Calculated properties

amorphous SiO2 with 4.1 OH per nm², etch step (*O)2Si(OH)2 + HF(g) → (*O)SiF(OH)2 + *OH (HF breaking the Si-O back bond), at a site where one Si atom starts bonded to O at 1.60, O at 1.63, O at 1.64, O at 1.64 Å, 1.45 nm² cell | transition-state theory on ωB97M-V//r2SCAN+rVV10 (remark: r2SCAN+rVV10 missed its lab check on barriers; one patch of a glass that a learned potential made; one site of one small amorphous model; the surface is metastable, as it has a lower form) | log10 r (r in s⁻¹ per free site) from the gas phase at 1 Torr, 250 °C: -2.0 | log10 r (r in s⁻¹ per free site) from the gas phase at 1 Torr, 600 °C: -0.1 | log10 of the first-order rate constant in s⁻¹ for reaction of the adsorbed reactant at 25 °C: -5.6 | log10 of the first-order rate constant in s⁻¹ for reaction of the adsorbed reactant at 250 °C: 2.1 | log10 of the first-order rate constant in s⁻¹ for reaction of the adsorbed reactant at 600 °C: 6.1
Si(110), with one F on each top Si atom, etch step (*Si)(*SiF)SiF2 + HF(g) → (*SiF)SiF3 + *SiH (HF breaking the Si-Si back bond; once the site has reacted with 1 F2), 1.25 nm² cell | transition-state theory on r2SCAN+rVV10 (remark: this method missed its lab check on barriers) | log₁₀ of the barrier-crossing rate (s⁻¹ per free site) from the gas phase at 25 °C and 1 Torr: -15.3 | log₁₀ of the barrier-crossing rate (s⁻¹ per free site) from the gas phase at 250 °C and 1 Torr: -7.8 | log₁₀ of the barrier-crossing rate (s⁻¹ per free site) from the gas phase at 600 °C and 1 Torr: -3.6 | base-10 logarithm of the first-order rate constant in s⁻¹ for reaction of the adsorbed reactant at 25 °C: -11.0 | base-10 logarithm of the first-order rate constant in s⁻¹ for reaction of the adsorbed reactant at 250 °C: -1.4 | base-10 logarithm of the first-order rate constant in s⁻¹ for reaction of the adsorbed reactant at 600 °C: 3.7
clean Ge(001)-2x1 with its in-plane lattice constant changed by −1.5%, reaction GeH4(g) → GeH3* + H* (dissociative adsorption) at the two atoms of one dimer (bare Ge and bare Ge), 2.48 nm² slab cell | transition-state theory on RPBE//r2SCAN+rVV10 (remark: r2SCAN+rVV10 missed its lab check on barriers) | log10 r (r in s⁻¹ per free site), from the gas phase at 1 Torr and 300 °C: -4.2 | log10 r (r in s⁻¹ per free site), from the gas phase at 1 Torr and 400 °C: -3.1 | log10 r (r in s⁻¹ per free site), from the gas phase at 1 Torr and 500 °C: -2.3
bare Ge(001)-2×1 surface, reaction AsH3(g) → AsH2* + H* (dissociative adsorption; AsH2 goes to the Si atom and H to the Ge atom) at the two atoms of one dimer (bare Ge and bare Si), 2.56 nm² slab cell | transition-state theory on r2SCAN+rVV10 (remark: this method missed its lab check on barriers) | log10 r (r in s⁻¹ per free site), from the gas phase at 1 Torr and 300 °C: 4.6 | log10 r (r in s⁻¹ per free site), from the gas phase at 1 Torr and 400 °C: 4.3 | log10 r (r in s⁻¹ per free site), from the gas phase at 1 Torr and 500 °C: 4.0 | log₁₀ of the first-order rate constant for reaction from the adsorbed state, in s⁻¹, at 300 °C: 7.5 | log₁₀ of the first-order rate constant for reaction from the adsorbed state, in s⁻¹, at 400 °C: 8.3 | log₁₀ of the first-order rate constant for reaction from the adsorbed state, in s⁻¹, at 500 °C: 8.8
OH/NH-terminated β-Si₃N₄(0001) (6.0 OH/nm², 6.0 NH/nm²), etch step (*N)2(*NH)Si(OH) + HF(g) → (*N)(*NH)SiF(OH) + *NH (HF breaking the Si-N back bond (to *N), with a neighbouring group of the surface as the proton's relay), periodic slab with a lateral area of 1.50 nm² | transition-state theory on HSE06-D3(BJ)//r2SCAN+rVV10 with a CCSD(T) cluster correction (remark: r2SCAN+rVV10 missed its lab check on barriers; the surface is metastable, as it has a lower form) | log₁₀ of the barrier-crossing rate (s⁻¹ per free site) from the gas phase at 25 °C and 1 Torr: -18.6 | log₁₀ of the barrier-crossing rate (s⁻¹ per free site) from the gas phase at 250 °C and 1 Torr: -9.6 | log₁₀ of the barrier-crossing rate (s⁻¹ per free site) from the gas phase at 600 °C and 1 Torr: -4.8 | base-10 logarithm of the first-order rate constant in s⁻¹ for reaction of the adsorbed reactant at 25 °C: -15.6 | base-10 logarithm of the first-order rate constant in s⁻¹ for reaction of the adsorbed reactant at 250 °C: -3.6 | base-10 logarithm of the first-order rate constant in s⁻¹ for reaction of the adsorbed reactant at 600 °C: 2.8